Computed values

Within AM05, ordered Si0.5Ge0.5 (No. 115) (biaxially strained by +1.5% in the (100) plane) is found to have a V/N of 22.0 Å³ per atom.